DFT results

cubic RuAl (space group Pm-3m, #221), unsupported (110) film with a thickness of 1.9 nm, made, 9-atomic-layer slab, ordered O adsorption on the top side at a coverage of 7.9 × 10¹⁴ atoms/cm² | PBEsol on rescaled r2SCAN geometries (remark: functionals differ widely on its moments) | density of states at the Fermi level (per atom of the conductor): 0.849 states/(eV atom)
tetragonal Al3Ti (space group I4/mmm, #139), Ti lattice sites left vacant at random, DO22 structure, 6.2 defects/100 lattice sites = 25% of Ti positions | LDA on PBEsol geometries | density of states at the Fermi level: 0.46 states/(eV atom)